Calculated properties

Task: estimate the HSE06 + spin-orbit coupling result for n-type carriers in TaS5 (No. 11).
Answer: Seebeck coefficient at 300 K and a carrier concentration of 1e+20 cm⁻³ -6 uV/K and Seebeck coefficient at 300 K and a carrier concentration of 1e+21 cm⁻³ -3 uV/K

Q: What does r2SCAN+rVV10 give for C14H13AuCl2N4O2 (No. 2)?
A: The Vzz(Au) is -11.1 ×10²¹ V/m², the asymmetry parameter of the electric field gradient at Au is 0.89, the Au NQCC (absolute value) is 147 MHz and the highest zero-field quadrupole resonance frequency of the Au nuclei is 82.6 MHz.

Task: estimate the HSE06 + spin-orbit coupling result for CaIn2P2 (R-3m).
Answer: electrical conductivity per relaxation time σ/τ of the undoped material at 900 K 0.0072 ×10¹⁸ per Ω m s

Task: estimate the r2SCAN+rVV10 result for BaAgAuSnSe4 (No. 5).
Answer: r.m.s. amplitude of vibration of silver parallel to the a axis at 298 K 0.219 Å, √⟨u_b²⟩ of Ag at 298 K 0.165 Å, root mean square atomic displacement (Ag, ∥ c, 298 K) 0.163 Å, r.m.s. amplitude of vibration of barium parallel to the a axis at 298 K 0.133 Å, √⟨u_b²⟩ of Ba at 298 K 0.118 Å and root mean square atomic displacement (Ba, ∥ c, 298 K) 0.152 Å

Task: estimate the r2SCAN+rVV10 result for glassy Sb0.29Se0.71.
Answer: mean Born effective charge (BEC) on antimony atoms 2.91 e and mean Born effective charge (BEC) on selenium atoms -1.19 e

Task: estimate the r²SCAN result for AgHg2BS4 (No. 31).
Answer: Vzz(B) -0.065 ×10²¹ V/m², B NQCC (absolute value) 0.064 MHz and highest zero-field quadrupole resonance frequency of the B nuclei 0.037 MHz

Q: What does r2SCAN+rVV10 give for Cs3AuHCl (No. 11)?
A: The Vzz(Au) is 0.65 ×10²¹ V/m², the asymmetry parameter of the electric field gradient at Au is 0.89, the Au NQCC (absolute value) is 8.65 MHz and the highest zero-field quadrupole resonance frequency of the Au nuclei is 4.86 MHz.

Q: What does r2SCAN+rVV10 give for amorphous As8Se65Te27?
A: The formation energy is 0.064 eV atom⁻¹.

Q: What does HSE06 give for the S vacancy in Cu2CdSiSe2S2 (No. 5)?
A: The charge-state transition level (+2/0) referenced to the VBM is 0.16 eV, the charge-state transition level (+2/0) under the CBM is 1.71 eV, the charge-state transition level (0/-1) referenced to the VBM is 1.80 eV and the charge-state transition level (0/-1) under the CBM is 0.06 eV.

Task: estimate the r2SCAN + spin-orbit coupling result for GeNb2O6 (No. 9).
Answer: undoped electrical conductivity over relaxation time along the best-conducting direction at 900 K 4.6e-05 ×10¹⁸ per Ω m s, undoped electrical conductivity over relaxation time along the second principal axis at 900 K 2.2e-05 ×10¹⁸ per Ω m s and undoped conductivity-to-relaxation-time ratio in the third most conductive principal direction at 900 K 1.8e-05 ×10¹⁸ per Ω m s

Task: estimate the r2SCAN+U shifted to the HSE06 gap result for Y3Ti4O12 (No. 62).
Answer: optical constant n at 589 nm 2.18

Task: estimate the r2SCAN + spin-orbit coupling result for holes in the valence band of SrCa2Te3 (No. 164).
Answer: Seebeck coefficient at 900 K and a carrier concentration of 1e+21 cm⁻³ 69 uV/K